formula	symmetry	system	theory	remark	calculated band gap Eg [eV]	measured
(112̄0)-oriented rhombohedral intermetallic Ba₂RhNi₂ surface	R3̄m	4.2 Å thick layer	HSE	-	0.00	-
monoclinic Pt₂SSe₂Te	P2₁	sheet, layer number N = 1	HSE12+SOC	-	2.64	-
GeTe2	I-42d	(110) surface, 16.4 Å film	GGA-PBEsol	doubtful: the gap is so narrow that the bands may be crossed or inverted	0.03	GeTe2 (phase not stated): optical gap 0.81 eV (film, annealed at 160 °C, partly crystallised, Tauc plot)
RuCoNi2	R-3m	(10-10) surface, 4.4 Å film	r²SCAN	-	0.00	-
monoclinic AsBi₂TeY₄	P2/m	-	HSEsol	-	0.00	-
cubic BaFeLaO₆Sr	F4̄3m	-	B1WC	not the ground state	2.02	-
(100)-oriented tetragonal GdKNaO₅Ta surface	P4/nmm	5.6 Å thick layer	HSE	-	4.13	-
3R-CCl₂Lu₂	-	sheet, 2-layer slab	HSE06+D3	-	1.77	-
SrAg2SnS2Se2	C2	-	M06-2X	-	3.56	-
(100)-oriented orthorhombic Hf₂N₂Se surface	Immm	3.6 Å thick layer	HSE	-	2.33	-
monoclinic intermetallic Fe₂CuCo₂Pt₄	C2/m	-	r²SCAN	-	0.00	-
monoclinic KNaZnSe₂ (potassium sodium zinc selenide)	C2/c	(001)-oriented surface, 5.4 Å thick layer	GGA-PBEsol	-	1.99	-